Simulation summary

Ba2 Co1 Cu2 O2 S2 [No. 139], 9 GPa | GGA-PBEsol | volumetric strain: -8.243 %
VPd2Zn [P4/mmm] | LDA | mean atomic volume: 13.3 Å3/atom
Br2 S2 Zr1 [No. 12], (001) biaxial strain, ε∥ = +2%, ε⊥ = 0 | HSE06+D3 | calculated band gap Eg: 2.37 eV
Mg1 Se2 Te3 Zn4 [No. 119], ε_[001] = +2.4%, uniaxial | HSE | calculated band gap Eg: 2.00 eV
Co3 V1 Zn2 [No. 123] | HSEsol | bulk elastic modulus: 214 GPa
Cr1 Fe2 Ni2 Pd1 [No. 44] | HSEsol (remark: not the ground state) | calculated band gap Eg: 0.00 eV
Co1 Pt1 Zn1 Zr1 [No. 119] | HSEsol | magnetization M: 0.25 μ_B/atom
ordered ZnGa0.5Al0.5 [No. 12], 12 GPa | HISS | minimum optical phonon frequency ω_min at the Γ point (imaginary modes negative): 97.40 cm-1
ditantalum pentoxide [No. 59], (001) biaxial strain, ε = -2% | r2SCAN+SOC | ΔE vs. the undeformed cell: 17.39 meV per atom | mean in-plane stress σ∥ (positive = tensile): -9.972 GPa
Ag1 Cs4 I3 [No. 65], 4 GPa | HSE | mean atomic volume: 44.5 Å3/atom
β-niobium subnitride | GGA-PBEsol | mean atomic volume: 13.2 Å3/atom
Au3 Br3 Cs3 K1 Rb2 [No. 8] | PET-MAD-S 1.6 (machine-learned potential) | mean atomic volume: 43.6 Å3/atom